According to HISS, Si dangling bond back-bonded to two N and one O near the Si₂N₂O/Si(001) interface (3.5 Å into the amorphous Si2N2O from interface 1, total charge +1, reaction: among the atoms of Si-H + H on an anion, a step that breaks O-H and forms H-H) (remark: one path at one site in one model; the H2 is bound to the site; the end is hardly a minimum; not checked against measurements) has an E_final − [E(isolated DB⁰) + E(H₂, gas) + E(h⁺ at Si VBM)] of -0.13 eV.

At the HISS level, a near-interface N-Si2 dangling bond in the Si₃N₄/Si(001) system (0.0 Å into the Si from interface 2, total charge +1, reaction: among the atoms of N-H + H in a bond of the channel, a step that breaks Si-H and Si-H and forms Si-Si and N-H) (remark: one path at one site in one model; the same calculation in HSE06 missed its lab check) shows an E_final − [E(isolated DB⁰) + E(H₂, gas) + E(h⁺ at Si VBM)] of -4.46 eV.